DFT results

DFT-r2SCAN predicts that trigonal Tl2AgIrCl6 (space group P-3m1) has a volume of 28.0 Å³ per atom.

rMS-RPBEl predicts that trigonal ScInAl2O6 (space group P-3m1) (at 8 GPa) has a volume of 10.5 Å³ per atom.

DFT-r2SCAN predicts that tetragonal FePt2Sb (space group I4/mmm) has a volume of 16.1 Å³ per atom.

DFT-r2SCAN gives monoclinic K2CaZnSTe2 (space group Cm) a volume of 33.5 Å³ per atom.